Calculated properties

[PBEsol] hydroxylated α-cristobalite SiO2(101) (single silanols, 4.9 OH/nm²), band of the umbrella of CH3 bonded to C (one mode per cell) at the reacting site before the step O-Hf(NEtMe)(OH)2* + H2O → O-Hf(OH)3* + HNEtMe (earlier: Hf(NEtMe)4 binds at O-H and loses NEtMe as HNEtMe, then H2O replaces the grafted group's NEtMe with OH, releasing HNEtMe (twice)), 1.6 nm² supercell (remark: such values missed their lab check in r2SCAN+rVV10): harmonic frequency ω = 1329 1/cm
[HSE06] wurtzite GaN, silver at the gallium position, charge -1, spin 1/2, about C3v symmetry, nucleus: Ga with 4 N at 1.92 to 1.96 Å, 1.92 Å from the atom with the most spin, mean of 3 alike (remark: the isotropic part lacks core polarization): A_iso(⁶⁹Ga) = -55.5 MHz, Ga-69 dipolar hyperfine constant A_dip (A∥ = A_iso + 2A_dip) = 0.77 MHz
[PBEsol + Landauer transport] B at the Σ9 (114)[1-10] symmetric tilt grain boundary in fcc Rh, interstitial, 0.82 solute atoms per nm² (remark: the same calculation in r2SCAN missed its lab check on pure metals' clean boundaries; may not be converged): impurity-induced excess boundary resistance (resistance × area) = 0.020 fΩ m², RA product = 0.439 fΩ m², mean reflection coefficient for electrons = 50.8 %, conductance per area from the Landauer formula = 1.158 ×10¹⁵ S/m²
[r2SCAN+rVV10] porous low-k organosilicate glass (SiCOH) with two methyl groups per three Si atoms (simulated as Si27C18O45H54), reaction Si-CH3 + H2S → Si-SH + CH4 of one molecule with one Si-CH3 bond, attack at the Si of one SiO3C1 unit, 1.84 Å bond picked for low saddle-point energy, leaving C attached to 3 H and 1 Si at 111°, 111° and 112° to this bond (remark: this method missed its lab check on reaction energies; the glass is a bond-switching model): energy of reaction (referenced to the free gas and pristine glass, with the byproduct desorbed to the gas phase, negative when favorable) = -0.66 eV
[r2SCAN+rVV10] β-ZrF4(100) with one added ZrF4 unit, ligand transfer F* + HBr → Br* + HF, which hands Br to the added Zr atom (originally bonded to 6 F), 1.54 nm² cell (remark: this method missed its lab check on barriers; a more strongly bound state lies off this path): max_(i<j) (Ej − Ei) along the reaction path, including desorption = 0.79 eV
[r2SCAN] amorphous In-Ga-Zn-O (In:Ga:Zn = 1:2:1), H atom (of a hydroxyl; nearest O at 0.964 and 1.92 Å; its O has Ga at 2.09 Å (which has 5 O), In at 2.13 Å (6 O), In at 2.48 Å (5 O)) at interstitial H (charge -1; as a hydroxyl; nearest metals Ga at 2.3 Å, Ga at 2.4 Å, In at 2.5 Å, Ga at 2.6 Å and In at 2.9 Å) (remark: such values missed their lab check, which had only other elements; a learned potential made the glass; metals trap two of the electrons, and in HSE06 such forms are almost never as stable as charge +1; includes a lasting rearrangement of the glass): ²H NMR quadrupolar coupling parameter C_Q = 0.296 MHz, electric field gradient asymmetry parameter = 0.04
[HSE06] cubic Y2O3 (Ia-3), Cu on Y's site, on the Y site with 6 O neighbours at a mean 2.28 Å, net spin 1 μB at charge +1 and 2 μB at charge 0, in a metastable form at charge +1 (remark: may be a broken-symmetry spin state; the host also self-traps holes; such energies were too low in their lab check): vertical optical ionization energy, hole to the valence band, initial charge state +1 = 1.73 eV
[ωB97M-V//ωB97X-D3(BJ)] gaseous Mo(acac)3⁺, triplet, cation of: tris(acetylacetonato)molybdenum (remark: the singlet is spin-contaminated, so the true gap is probably about twice this): electronic energy of the singlet state with respect to the triplet state = 0.32 eV
[HSE06] amorphous Al2O3 on an amorphous In3GaZn2O8 substrate, Al atom (bonded to 1 H at 1.67 Å and 3 O at 1.73 to 1.77 Å; bonded to the added H; 0.4 Å into the amorphous Al2O3 from the interface) at an O vacancy with added H (charge +1; 0.8 Å into the amorphous In3GaZn2O8 from the interface) in a stack (remark: one small model of the interface): q_Al (IAO, ground state) = 1.22 e
[rev-vdW-DF2//r2SCAN+rVV10] bare CoO(100), reaction CoCl2(py)* + 2 H* (on O) → Co vacancy holding 2 H + CoCl2(py)(g) (py = pyridine) at a top Co atom (originally bonded to 5 O), 1.42 nm² cell (remark: not checked against measurements; a structure isn't fully relaxed; its electronic state is in doubt): etch product desorption energy = 2.76 eV
[ωB97M-V/C-PCM//B3LYP-D4] the aqueous cleavage of the Si-O bond of SiF3-OSn(OH)3 (a cluster model of a silicate of Sn) by HF2⁻, 3 further explicit waters, etchant at 1 mol/L, associative path (remark: this method missed its lab check; in ωB97M-V/SMD it lies below a neighboring minimum, so is no barrier from that side; includes the metal's uptake of water; the metal may hold too few waters; forms with a further bridge, which can be much lower, were left out): ΔG‡ of TS4 measured from the separated reactants at 25 °C (step with 2 H transfers) = -76.5 kJ/mol
[r2SCAN+rVV10 on r2SCAN geometries] interstitial Nb solute atom in hydrogenated amorphous silicon carbonitride SiCN:H (39% H), net charge +3, Fermi energy at midgap, cell average over ground-state sites (remark: not checked against measurements; the glass is a bond-switching model; the glass settled further in some cells): dissolution energy relative to bulk Nb = 6.42 eV, incorporation energy relative to an isolated Nb atom = -0.34 eV
[ωB97M-V//r2SCAN+rVV10] adsorbed SiF4 on an isolated S-deficient MoS2 monolayer, one out of every 16 upper-face S atoms being absent, molecularly adsorbed at 0.72 per nm² (remark: not checked against measurements): adsorbate binding energy Eb (more negative = stronger binding) = -0.28 eV
[r2SCAN-D4//ωB97X-D3(BJ)] gas-phase ion-pair formation e⁻ + B(NMe2) → B⁻ + NMe2⁺ (rearranged) + e⁻ (remark: not checked against measurements): 0 K thermochemical limit for the reaction = 10.39 eV
[r2SCAN molecular dynamics] Sb2Te3, tellurium recoil atom, Bi2Te3-type, 6 Sb nearest neighbours, 140 atoms, 0 K, lattice fixed at r2SCAN+rVV10, PKA launched about 3° off [11-20], 45° away from a bonded neighbour, passing 0.2 Å from the Te atom lying 4.3 Å ahead: greatest distance of the primary recoil atom from its original site for an initial kinetic energy of 22.6 eV = 4.54 Å, greatest distance of the primary recoil atom from its original site for an initial kinetic energy of 24.8 eV = 4.85 Å
[r2SCAN+rVV10] shorted MIM capacitor with a wurtzite Al0.67Sc0.33N(0001) dielectric and Mo(110) electrodes, 8 cation planes thick, ordered alloy with zigzag chains of the rarer cation, bcc Mo strained to fit the film, single domain, with In in place of all the outermost cations at its top interface, at the top electrode (remark: this method missed its lab check; an interface reacted; includes any change in the interface's bonding): change in the interfacial barrier EC − EF on ferroelectric switching (P away from minus toward the electrode) = 0.37 eV, effective screening length λ_eff = 0.016 Å
[optB88-vdW on rev-vdW-DF2 geometries] Si(111), with one OH on each top Si atom, ordered monolayer of the aminosilane C10H17NSi (O-H* + R-SiMe2(NMe2) → O-SiMe2R* + HNMe2, R = phenyl), packing density 3.13 molecules/nm², 2 per supercell (remark: not checked against measurements; includes a rearrangement of the surface): ΔE_rxn per molecule (vs uncoated surface + gas, negative if favourable) = -0.88 eV
[harmonic transition-state theory on RPBE//rev-vdW-DF2] reaction Ni(CH2CHCH2)(Cp)* → Ni(Cp)* + CH2CHCH2* on Al/Ni-terminated NiAl(110) precovered with 4.3 C2H5 per nm², 0.94 nm² surface supercell (remark: the layer rearranges into a higher form than its reference, and a lower one may exist; DFT didn't follow the whole path; may be too fast, as any rise to the separated fragments isn't counted; the reactant is unbound in this method, so this means little): log10(k1/s⁻¹), forward step, T = 200 °C = -18.8, log10(k1/s⁻¹), forward step, T = 300 °C = -13.4, log10(k1/s⁻¹), forward step, T = 400 °C = -9.6
[PBE0-D3(BJ)/SMD//B3LYP-D4] aqueous cleavage of the Al-O bond of [Al(OH)3-OSi(OH)3]⁻ (a cluster model of a silicate of Al) by water, hydrolysis in pure water, 3 additional explicit water molecules (remark: this method missed its lab check; includes the metal's uptake of water; the metal may hold too few waters; forms with a further bridge, which can be much lower, were left out): free energy barrier to Al–O bond breaking measured from the isolated reactants at 25 °C = 56.9 kJ/mol
[PW6B95-D3(BJ)//ωB97X-D3(BJ)] gas-phase abstraction Cu(hfac)(cod) + OH → Cu(cyclo[CH2CH2CHCHCH2CHCHCH])(hfac) + H2O, cod: 1,5-cyclooctadiene, hfac: hexafluoroacetylacetonate (remark: the same calculation in ωB97M-V missed its lab check on activation energies): enthalpic barrier at 298 K from infinitely separated reactants along the doublet reaction path = -63.3 kJ/mol
[HSE06] interstitial H near the interface of nitrided SiO2 on Si0.75Ge0.25(110) strained to Si, Si0.75Ge0.25, 9.5 Å from interface 1, bonding to Si: 2 at charge +1, 1 at charge -1 (remark: one site in one model; this method missed its lab check): thermodynamic charge-state transition energy (+1/-1) from the valence band top of Si0.75Ge0.25 = 0.50 eV, distance below the Si0.75Ge0.25 CBM of the Fermi level at which charge states +1 and -1 have equal formation energy = 0.40 eV, E(+1/-1) − EV, with EV of amorphous SiO2 = 4.26 eV, separation between the amorphous SiO2 conduction-band edge and the +1/-1 trap level, EC − Et = 3.21 eV
[RPBE//r2SCAN+rVV10] fluorinated wurtzite ZnO(10-10) with 11.9 F/nm², ligand transfer F* + Htfac → tfac* + HF (tfac = trifluoroacetylacetonate), which hands tfac to a top Zn atom (originally bonded to 4 F and 1 O), surface unit cell of 1.34 nm² (remark: r2SCAN+rVV10 missed its lab check on barriers; a higher saddle may lie on the way; the barrier may be largely the molecule's release from another site; the surface is metastable, as it has a lower form): activation barrier relative to the adsorbed state = 0.50 eV, relative energy of the transition state, with the separated reactants as zero = 1.17 eV, ETS − E_products(ads) = 0.31 eV, max_(i<j) (Ej − Ei) along the reaction path, including desorption = 1.17 eV
[DD-r2SCAN] bixbyite In2O3 (Ia-3), interstitial H next to interstitial O, net spin 0 μB at charge +1 and 1 μB at charge 0, in a metastable form at charge +1 (remark: a lower electronic state was found; one charge is never the lowest (negative U); one vibration describes it poorly; such values missed their lab check): electron–phonon coupling strength (Huang–Rhys factor) in charge state +1, from the geometry of charge state 0 = 62, effective phonon frequency ħΩ for charge state +1 in the +1/0 configuration coordinate diagram = 43 meV, effective phonon frequency ħΩ for charge state 0 in the +1/0 configuration coordinate diagram = 34 meV
[HSE06-D3(BJ) on r2SCAN+rVV10 geometries] one Ar atom on free-standing graphene with a divacancy rebuilt as three pentagons and three heptagons (remark: r2SCAN+rVV10 missed its lab check on the few such cases measured): physisorption energy (negative if bound) = -0.095 eV